First-principles data

monoclinic gallium oxide, S–vacancy defect pair (S_O–Vac_O), ground-state structure at each charge state q by DFT-HSE06 (remark: its two charges lie on unlike sites or axes; not checked against measurements) => transition level above the valence band top at a hydrostatic volume change of -1.5% (+2/0) 2.940 eV, transition level above the valence band top at a hydrostatic volume change of +1.5% (+2/0) 3.086 eV, transition level above the valence band top at -2% biaxial strain in the (001) plane (+2/0) 2.871 eV, transition level above the valence band top at +2% biaxial strain in the (001) plane (+2/0) 3.079 eV, transition level above the valence band top at -1% strain under uniaxial stress along [100] (+2/0) 3.034 eV, transition level above the valence band top at +1% strain under uniaxial stress along [100] (+2/0) 2.990 eV
hydroxylated α-cristobalite SiO₂(101) (single silanols, 4.9 OH/nm²), band of the O-H stretch of OH bonded to Hf and Si (one mode per cell) at the reacting site after the step O-Hf(OMe)3* → O-HfH(OMe)2* + H2C=O (earlier: Hf(OMe)4 monomer binds at O-H and loses OMe as MeOH), in-plane cell area of 1.6 nm² by r²SCAN+rVV10 (remark: such values missed their lab check in r2SCAN+rVV10; the product may have lower forms) => harmonic wavenumber 3694 cm-1, anharmonic wavenumber (Morse estimate) 3503 cm-1, harmonic wavenumber with D in place of H 2689 cm-1
bare α-Al2O3(0001), etch step NF3(g) → F (on 1 Al) + NF2 (on 1 O), with the surface's O-Al and O-Al formed (NF3 breaking its N-F bond), 1.37 nm² cell by RPBE//r²SCAN+rVV10 (remark: not checked against measurements; a lower path may exist) => activation barrier (from the adsorbed state) 0.25 eV, transition-state energy (relative to the separated reactants) 0.20 eV, reverse barrier 1.32 eV, overall barrier (largest rise from any state to a later one) 0.25 eV
reaction Al(N(CH3)2)(EtCp)* → Al(N(CH3)2)* + (EtCp)* on Al-terminated NiAl(100) by harmonic transition-state theory on RPBE//rev-vdW-DF2 (remark: the barrier may be far too high, as the top wasn't joined to the reactant; no saddle, as the path falls straight to the products) => log10 of the backward rate constant in s⁻¹ (300 °C, per site at unit coverages) 3.0
RuF* on CsCl-structured RuSi(110), Ru/Si-terminated, precovered with 4.1 F nm⁻², in-plane cell area 0.97 nm² by rev-vdW-DF2 (remark: this method missed its lab check on clean surfaces) => formation energy (against Ru(s), HF(g) and H2(g)) 0.79 eV, change in adsorption energy from the clean surface (positive if weaker) -0.09 eV
gas-phase ligand exchange SiH(N(CH₃)₂)3 + Si₂H₆ → SiH₂(N(CH₃)₂)2 + CH₃N(CH₃)SiH₂SiH₃ by ωB97M-V//ωB97X-D3(BJ) (remark: not checked against measurements) => activation enthalpy at 298 K (from separated reactants, singlet path) 90.7 kJ/mol
reaction Ti(N(CH3)2)3(Cp)* → Ti(N(CH3)2)2(Cp)* + N(CH3)2* on Si-terminated TiSi(210) (axes b < c < a) by r²SCAN+rVV10//rev-vdW-DF2 (remark: this method puts whole depositions too far uphill) => reaction energy (each species adsorbed separately) -1.49 eV
amorphous In-Ga-Zn oxide (In:Ga:Zn = 4:1:1), O atom (bonded to 2 In and 1 Ga; 3.72 Å from the defect) at an O vacancy (charge 0; the missing O was bonded to 4 In; nearest metals In at 1.8 Å, In at 2.0 Å, In at 2.4 Å, In at 2.7 Å and In at 3.6 Å) by DFT-r2SCAN (remark: such values missed their lab check; a learned potential made the glass; it may ionize in a larger cell) => quadrupole coupling C_Q of ¹⁷O 5.58 MHz, field-gradient asymmetry η 0.25
the reaction Cu(P(CH3)3)(acac)* → Cu(acac)* + P(CH3)3* on Al-terminated θ-CuAl2(001) precovered with 1.6 acac per nm², 1.83 nm² cell, acac: acetylacetonate by optB88-vdW//rev-vdW-DF2 (remark: the same calculation in rev-vdW-DF2 missed its lab check on clean surfaces' barriers; the saddle has no imaginary mode on a rigid slab; the surface itself rearranges; the clean surface's value is doubtful) => energy of the transition state less that on the clean surface, both relative to the gas -0.08 eV
vanadium aluminum carbide (V₂AlC) [#194], migration of the Cr interstitial by PBEsol on r²SCAN geometries (remark: not checked against measurements) => migration barrier (within the (001) plane) 0.46 eV, upper bound on the migration barrier (in all three dimensions) 4.35 eV, solution energy at the highest saddle (against bulk Cr) 4.52 eV
the gas-phase ion-pair formation e⁻ + GaCl2(iPr-amd) → GaCl(iPr-amd)⁺ + Cl⁻ + e⁻, iPr-amd: N,N'-diisopropylacetamidinato by B2GP-PLYP-D3(BJ)//ωB97X-D3(BJ) (remark: not checked against measurements) => thermochemical threshold energy at 0 K 6.87 eV
amorphous In-Ga-Zn oxide (In:Ga:Zn = 3:1:1), H atom (neighbours In at 1.83 Å (which has 4 O), In at 2.09 Å (4 O); nearest O at 2.42 and 2.53 Å) at an O vacancy holding one H (charge +1; as H on metal; the missing O was bonded to 3 In and 1 Zn; nearest metals In at 2.1 Å, In at 2.2 Å, Zn at 2.2 Å, In at 2.4 Å and Ga at 2.9 Å) by DFT-r2SCAN (remark: such values missed their lab check, which had only other elements; a learned potential made the glass) => quadrupole coupling C_Q of ²H 0.040 MHz, field-gradient asymmetry η 0.44
amorphous In-Ga-O with In:Ga = 2:1, O atom (neighbours Ga at 1.82 Å (which has 4 O), In at 2.06 Å (6 O), In at 2.06 Å (6 O)), quenched, defect-free, sample ID 7, 1 eV broadening applied, energy calibrant: measured ZnO peak by LAK with a full core hole on r²SCAN geometries (remark: such values missed their lab check; a learned potential made the glass) => onset of the O K-edge absorption (where the cross-section reaches 0.25 Mb) 531.61 eV, centroid of the O K-edge absorption (over 528 to 548 eV) 539.20 eV, peak energy of the O K-edge absorption (1st of 4 peaks) 533.6 eV, peak energy of the O K-edge absorption (2nd of 4 peaks) 535.8 eV, peak energy of the O K-edge absorption (3rd of 4 peaks) 541.0 eV, peak energy of the O K-edge absorption (4th of 4 peaks) 547.3 eV
(Zn + W)-doped rutile TiO₂ (16-f.u. cell, Ti sites substituted with 1 Zn and 1 W), most favourable arrangement found, vanishing stress tensor, Fmm2, reference rutile cell axes with a ≤ b by DFT-PBEsol (remark: not checked against measurements; the cell is polar, so this may be a frozen ferroelectric's response; its symmetry isn't settled; undoped rutile TiO2 comes out much too soft; includes local shifts around the defects) => ionic polarization from formal charges 2.7 μC/cm²
clean W(110), ordered monolayer of the phosphonic acid C11H26NO3P (R-PO(OH)2 → RPO3H* + ½ H2, R = 11-aminoundecyl), coverage 4.04 molecules nm⁻², 2 per surface cell by rev-vdW-DF2 (remark: this kind of calculation missed its lab check; such changes were mostly too negative; its size may be too small, as electrons can leak through the layer) => change in work function on coating -3.55 eV
interstitial Mo in amorphous Y₂Si₂O₇, charge state 0, ground-state site in each structural model, averaged over models by r²SCAN+rVV10 on r²SCAN geometries (remark: not checked against measurements; a learned potential made the glass) => solution energy (against bulk Mo) 3.77 eV, solution energy (against a free Mo atom) -2.22 eV